Within DFT-r2SCAN, VNi5 in P4/mmm, no. 123 (remark: without LO-TO splitting) is found to have a highest optical phonon frequency at Γ of 295 1/cm.
vacancy-ordered double perovskite Cs2HfI6 was studied in DFT-PBEsol, where its minimum optical phonon frequency ω_min at the Γ point (imaginary modes negative) equals 14.81 1/cm.
GaBP2 in P3m1, no. 156 was studied in rev-vdW-DF2, where its calculated Eg equals 0.19 eV.
Ti2ZrSnS8 in Cm was studied in HSE06+D3(BJ), where its atomic volume equals 20.1 Å3/atom.
Within DFT-PBEsol, InGa3N2As2 in R3m, no. 160 is found to have a minimum optical phonon frequency ω_min at the Γ point (imaginary modes negative) of 28.71 1/cm.
YAlWO6 in P312, no. 149 was studied in PET-MAD-S 1.6 (machine-learned potential), where its minimum optical phonon frequency ω_min at the Γ point (imaginary modes negative) equals 119.4 1/cm.
Within HSE06+D3(BJ), Al4TeSeS2 in R3m, no. 160 (remark: without LO-TO splitting) is found to have a highest optical phonon frequency at Γ of 486 1/cm.
InAl3NSb3 in R3m, no. 160 was studied in DFT (LDA), where its density of states within about 0.2 eV of the Fermi energy equals 0.119 states/eV per atom.
Within DFT-r2SCAN, KScO2 in P63/mmc, no. 194 (at the lattice parameters of KLuO2) is found to have a minimum optical phonon frequency ω_min at the Γ point (imaginary modes negative) of 60.91 1/cm, a ⟨ε∞⟩ of 3.601, an orientationally averaged refractive index in the long-wavelength limit of 1.897 and a birefringence (ne − no) of -0.200.
CaPdZn in Imma was studied in PET-OMat-S (machine-learned potential), where its shear modulus (VRH average) equals 20.64 GPa, its VRH Young's modulus equals 56.34 GPa, its Poisson's ratio (Voigt–Reuss–Hill average) equals 0.365, its polycrystalline longitudinal sound velocity equals 4.009 km/s, its polycrystalline shear wave velocity equals 1.850 km/s and its elastic Debye temperature θD equals 230.8 K.
AgCuHgSiS4 in I-4, no. 82 was studied in DFT-PBEsol, where its enthalpy of formation equals -0.40 eV atom⁻¹.
Mg3NBi in Pm-3m (at 10 GPa) was studied in r²SCAN50, where its calculated Eg^dir equals 3.906 eV.
Within DFT-r2SCAN, Sc4Au3In in R-3m, no. 166 (at a pressure of 4.5 GPa) is found to have a volume strain εV of -3.914 %.
SnTiO3 in P21/m, no. 11 was studied in r²SCAN+rVV10, where its enthalpy of formation equals -2.55 eV atom⁻¹.
Within DFT (LDA), Na2SrBiF in P4/mmm, no. 123 is found to have an enthalpy of formation of -1.63 eV atom⁻¹.
Sc2SbTe in R-3m, no. 166 (at the lattice parameters of Sc2SbSe) was studied in SOGGA, where its calculated Eg equals 0.00 eV.